At the DFT (r2SCAN) level, Hf4MnIr2 (R-3m) shows a Hf 5d orbital occupancy per atom of 3.0, a hafnium 5d band centre (filled states only, Fermi level at zero) of -2.58 eV, a Mn 3d orbital occupancy per atom of 6.1, a manganese 3d band centre (filled states only, Fermi level at zero) of -1.04 eV, an Ir 5d orbital occupancy per atom of 7.9 and an iridium 5d band centre (filled states only, Fermi level at zero) of -3.65 eV.
At the r²SCAN+rVV10 level, K2SiS4 (C2/m) shows a calculated band gap E_g of 2.64 eV.
According to r²SCAN+U, Sr2MnO4 (P21/c) has an electron effective mass along [100] of 1.5 m_e and an electron mass parallel to the b-axis of 6.1 m_e.
At the DFT (r2SCAN) level, LiAg5Cl8 (I-4) shows a V_zz at the Li nucleus of 0.12 ×10²¹ V/m², a Li-site field-gradient asymmetry parameter of 0.00, a Li quadrupolar coupling magnitude of 0.113 MHz and a highest nuclear quadrupole resonance frequency of lithium of 0.057 MHz.
At the hybrid DFT (HSE06) level, CrTi3S6 (R-3) shows a calculated band gap E_g of 0.16 eV.
According to DFT (r2SCAN), TmCo2Si2 (I4/mmm) has an interband contribution to ε_2 at 0.5 eV of 46, an interband contribution to ε_2 at 0.75 eV of 48, an interband contribution to ε_2 at 1 eV of 30, an interband contribution to ε_2 at 1.25 eV of 23, an interband contribution to ε_2 at 1.5 eV of 18 and an interband contribution to ε_2 at 2 eV of 14.
According to DFT (r2SCAN), Am6ZrO12 (R-3) has a shear modulus G of 65.6 GPa, a Young's modulus (Y) of 173 GPa, a Poisson's ratio ν of 0.32, a density ρ of 10.4 g cm⁻³, an incompressibility K of 158 GPa and a universal anisotropy index A^U of 0.06.
At the DFT (r2SCAN) level, Ba3Pd8Bi (R3m) shows a d_NN(Pd–Pd) of 2.75 angstrom, a closest Pd–Bi contact distance of 2.86 angstrom and a closest Ba–Pd contact distance of 3.17 angstrom.
According to r²SCAN with spin–orbit coupling, YAgTe2 (P3m1) has a depth of the split-off band below the valence-band maximum of 0.73 eV, a valence-band spin-splitting energy of 0.00 meV, a spin-splitting parameter α of the valence band of 0.08 eV Å, a conduction band spin-splitting energy of 0.00 meV and a spin-splitting strength α in the conduction band of 0.06 eV Å.
At the DFT (r2SCAN) level, Ca13Y6F43 (R3) shows a spontaneous magnetization of 0.015 T.
At the r²SCAN shifted to the HSE06 gap level, LiZnPO4 (Pna21) shows a long-wavelength index of refraction of 1.59, an electronic contribution to the dielectric constant of 2.53, a real refractive index (589 nm) of 1.60, an optical birefringence (λ → ∞) of 0.006, a birefringence Δn at 589 nm of 0.006 and a V-number of 75.
According to r²SCAN+rVV10, La3RuI3 (P21/m) has an interband contribution to ε_2 at 3 eV of 7.8 and an interband contribution to ε_2 at 5 eV of 5.8.
According to hybrid DFT (HSE06), C3H8ON2 (Fdd2) has a calculated band gap E_g of 5.87 eV.
According to r²SCAN+rVV10, La3NbSb5 (P63/mcm) has a DOS at E_F of 0.43 per eV per atom.
According to DFT (r2SCAN), AlTa3S6 (P63/mcm) has an atomic volume of 17.4 Å3/atom.
According to DFT (r2SCAN), Y6AsSe5 (C2/m) has a DOS at E_F of 0.42 per eV per atom.